G0W0@ωB97X-D3(BJ)//ωB97X-D3(BJ) run on gaseous SnBrI, name: bromoiodotin finished: binding energy of occupied level 1 (counted from the highest, with levels of like energy grouped) = 9.3 eV